First-principles data

In4 Mg3 Na1 (space group P4/mmm) | DFT-r2SCAN | formation energy per atom -0.16 eV atom⁻¹
TlGa2Cl7 (space group C2) | DFT-r2SCAN | formation energy per atom -1.35 eV atom⁻¹
Li1 Rh4 Y1 (space group P6<sub>3</sub>mc) | DFT-r2SCAN | formation energy per atom -0.47 eV atom⁻¹
Mg1 Rb2 S4 Si1 (space group C2) | DFT-r2SCAN | formation energy per atom -1.38 eV atom⁻¹
LaCoIr2Si2 (space group Cmmm) | DFT-PBE | formation energy per atom -0.85 eV atom⁻¹
Rb1 Sb2 Sn2 (space group R-3m) | r2SCAN+rVV10 | formation energy per atom -0.25 eV atom⁻¹
Ag1 Te1 Tl1 (space group P2<sub>1</sub>3) | DFT-r2SCAN | formation energy per atom -0.22 eV atom⁻¹; vs expt.: Ag1 Te1 Tl1 (Pnma): formation enthalpy -63.6 kJ/mol (298 K, EMF)
H3 I1 S1 (space group P6<sub>3</sub>mc) | r2SCAN+D4 | formation energy per atom -0.13 eV atom⁻¹